Simulation summary

Compound	Symmetry	Theory	Magnetic moment [Bohr magnetons per atom]
tetragonal Rb4KPu3O12	I4/m	r²SCAN+U	0.2
orthorhombic CaIrPt	Imma	DFT (r2SCAN)	0.0
orthorhombic ZnNiCrO4	Imma	r²SCAN+U	0.6
C22H24CuN4O4	P-1	r²SCAN+rVV10	0.0
MnRhAs2	Pmc21	DFT (r2SCAN)	0.0
Sr7CaCo3Fe5O24	Cm	r²SCAN+U	0.7
triclinic Co7(HPO4)4(PO4)2	P-1	r²SCAN+U	0.0
LaMnInSe3	Pnma	r²SCAN+rVV10	0.0
CaNi4Cu	P-6m2	DFT (r2SCAN)	0.3
hexagonal Rb2BO3	P63/mmc	DFT (r2SCAN)	0.0
monoclinic CsAgZnCl5	C2/c	r²SCAN+rVV10	0.0
Ra2AmTaO6	I4/m	DFT (r2SCAN)	0.6
monoclinic RbPu(SO4)2	P2/c	r²SCAN+U	0.0
monoclinic Li4RhTiO6	C2	DFT (r2SCAN)	0.0
MnSe	Amm2	DFT (r2SCAN)	0.0
monoclinic ScTa3Mn8	Cm	DFT (r2SCAN)	0.5
triclinic BaSr2CuF8	P-1	r²SCAN+U	0.1
monoclinic AgPuF5	C2/c	r²SCAN+U	0.6
orthorhombic CaCuO(AsO4)	P212121	DFT (r2SCAN)	0.0
CeAuAl3	I4mm	DFT (r2SCAN)	0.0
rhombohedral Na4Ce3InS8	R-3m	DFT (r2SCAN)	0.1
NpSe2Br2	C2/m	r²SCAN+rVV10	0.0
rhombohedral HgVSeS	R3m	r²SCAN+rVV10	0.2
tetragonal La2Ag	P4/mmm	DFT (r2SCAN)	0.0
orthorhombic FeB4	Immm	DFT (r2SCAN)	0.0
monoclinic K2UPuS4	P2/m	r²SCAN+rVV10	1.0
tetragonal Fe4Ni15Rh	P4/mmm	DFT (r2SCAN)	1.2
monoclinic Na2PuSbTe4	P2/m	r²SCAN+rVV10	0.0
tetragonal NiCo16FeS16	P4/mmm	DFT (r2SCAN)	0.0
tetragonal NiRh12Ir3	P4/mmm	DFT (r2SCAN)	0.1
monoclinic Mn5Pd6Ge	C2/m	DFT (r2SCAN)	0.4
monoclinic K3NpO4(OH)2·2H2O	P21/c	DFT (r2SCAN)	0.0